Calculated properties

Formula  Symmetry  Theory  Result
trigonal Ge3N4(10-10)/rhombohedral KLaTe2(10-14) heterointerface  -  r²SCAN+rVV10 with HSE06 band edges  valence offset (film less substrate) -0.914 eV; conduction offset (film less substrate) 0.950 eV
Ba2O4Ta  I4/mmm, no. 139  DFT (r2SCAN)  net moment 0.00 μB per atom
rhombohedral As(0001)/cubic Cu(100) junction, lattice match 3  -  r²SCAN+rVV10  work of separation 1.39 J/m²; shortest distance across 2.33 Å; contact potential -0.266 eV
GaAs0.125P0.875/GaAs0.75P0.25 on a (110) GaP substrate  -  HSE06 + spin-orbit coupling  electron barrier from the first layer into the second -0.215 eV; hole barrier from the first layer into the second -0.495 eV; calculated first layer's gap 2.09 eV; calculated second layer's gap 1.38 eV